[PET-OMat-S (machine-learned potential)] Hf2ZrTiN4 (space group Cm), -1.6% biaxial strain in the (001) plane: volume per atom = 11.1 Å³ per atom